Formula  Case  Functional  Remark  Result
dissociation of adsorbed N2H4 into adsorbed NH2NH and H on NH-precovered Rh(111) (7.9 NH per nm²)  slab area 1.01 × 10⁻¹⁴ cm² per cell  RPBE//rev-vdW-DF2  the layer rearranges into a higher form than its reference, and a lower one may exist  reverse activation barrier from the separately adsorbed products 0.24 eV; energy of the transition state relative to the gas-phase reactant 1.84 eV; energy of the transition state less that on the clean surface, both relative to the gas 1.56 eV
non-crystalline In2O3  O atom (bonded to 3 In at 2.02 to 2.19 Å), quenched sample no. 3, free of defects  HSE06 on r2SCAN geometries  such values missed their lab check; a learned potential made the glass  quadrupole coupling C_Q of ¹⁷O 5.44 MHz